orthorhombic Sr₂ZnSbP (Cmc2₁) was studied in r2SCAN+rVV10, where its distance to the next valence band equals 0.50 eV.

Within r²SCAN, orthorhombic Zr₆CuZn₅ (Immm) is found to have an interband ε2 (3 eV) of 17 and an interband ε2 (5 eV) of 6.8.

tetragonal IrPt₄Cu₃ (I4/mmm) was studied in r²SCAN, where its volume equals 13.8 Å³ per atom.

Within r²SCAN, monoclinic SrCuScSe₃ (P2₁/m) is found to have a bulk over shear modulus of 1.74, a longitudinal sound speed of 4.35 km/s, a transverse sound speed of 2.48 km/s, a mean sound speed of 2.76 km/s, a Debye temperature of 286 K and a minimum lattice thermal conductivity of 0.63 W/(m K).

ScFe3Rh4 (P4/mmm) was studied in r²SCAN, where its interband ε2 (3 eV) equals 20 and its interband ε2 (5 eV) equals 7.5.

tetragonal CuGe₂Se₄ (P4̄2m) was studied in r2SCAN+rVV10, where its mean Bader basin volume (Cu) equals 15.0 Å³, its mean Bader basin volume (Ge) equals 17.8 Å³ and its mean Bader basin volume (Se) equals 29.1 Å³.

triclinic C₁₀H₇ClN₄ (P1̄) was studied in r2SCAN+rVV10, where its mean Bader charge (C) equals 0.16 e, its mean Bader charge (H) equals 0.06 e, its mean Bader charge (N) equals -0.44 e and its mean Bader charge (Cl) equals -0.25 e.

Within r²SCAN, orthorhombic Sc₃Ag₂Al (Cmmm) is found to have a formation energy of -0.34 eV per atom.

tetragonal Ti₂Rh₂Au (P4/mbm) was studied in r²SCAN, where its absorption of a small sphere in water (400 to 700 nm) equals 10 μm²/μm³ and its absorption of a small sphere in water (700 to 1350 nm) equals 5.0 μm²/μm³.

Within r²SCAN, tetragonal AuIn₂Ga₂ (P4/mbm) is found to have a volume of 21.3 Å³ per atom.

Within r²SCAN, tetragonal Ba₂MgAu₄Ge₃ (P4̄m2) is found to have a bulk modulus of 68 GPa.

orthorhombic Mg₃PdAg (Cmcm) was studied in r²SCAN, where its width of hyperbolic range equals 0.00 eV and its mean interband ε2 from 800 to 2500 nm equals 16.